Q: What does r2SCAN give for substitutional hydrogen on an oxygen site, H_O, in amorphous indium gallium zinc oxide (In:Ga:Zn = 1:1:4) (charge +1, with H bonded to Zn at 1.76 Å, Zn at 1.83 Å, Zn at 1.93 Å, and 2.64 Å from the nearest O) (remark: a learned potential made the glass; this method's wavenumbers just missed their lab check)?
A: The highest hydrogen mode frequency, harmonic is 1320 cm^-1 and the Bader charge of the hydrogen atom is -0.48 e.

Q: What does RPBE//rev-vdW-DF2 give for the formation of Mo(NH2)* and HBr* from Mo(NH2)Br* and H* on the (001) facet of β-Mo2N terminated by both molybdenum and nitrogen (remark: the program warned about an electronic state; the saddle is only one stage's, and another may be higher; DFT didn't follow the whole path; the top lies below the separated reactants or products)?
A: The E_a relative to separately adsorbed reactants is 2.53 eV.